DFT results

crystal & space group & case & functional & result \\
\hline
α-Al2O3 & R-3c & Na on Al's site, charge -2 & r²SCAN & Na-O bond length (3 nearest O atoms) 2.03 Å; radial force constant k$_r$ between Na and each of its 3 nearest O neighbours 7.5 eV/Å²; d(Na–O) for the 4th–6th nearest O atoms 2.21 Å; Na–O stretching force constant for the 4th to 6th nearest O atoms 2.4 eV/Å² \\
β-gallium sesquioxide & C2/m, no. 12 & sodium atom occupying a gallium lattice site (Na$_{\mathrm{Ga}}$), octahedral Ga site, charge -2 & r²SCAN & d(Na–O) for the 5th–6th nearest O atoms 2.28 Å; Na–O stretching force constant for the 5th to 6th nearest O atoms 1.7 eV/Å² \\
MgO & Fm-3m & Na on Mg's site, charge -1 & GGA-PBEsol & Na-O bond length (6 nearest O atoms) 2.21 Å; radial force constant k$_r$ between Na and each of its 6 nearest O neighbours 2.5 eV/Å² \\
zinc monoxide & - & sodium atom occupying a zinc lattice site (Na$_{\mathrm{Zn}}$), charge -1 & r²SCAN & Na-O bond length (3 nearest O atoms) 2.17 Å; radial force constant k$_r$ between Na and each of its 3 nearest O neighbours 3.8 eV/Å²; distance between Na and its 4th closest O neighbour 2.20 Å; Na–O stretching force constant for the 4th nearest O atom 3.1 eV/Å² \\